PET-OMat-S (machine-learned potential) run on SrZn2InSi (space group I4mm) finished: C44 = 33.12 GPa, isotropic Poisson ratio (VRH) = 0.245, polycrystalline longitudinal elastic wave velocity vl = 4.082 km/s, isotropic aggregate VS = 2.373 km/s, Debye temperature from elastic constants = 279.9 K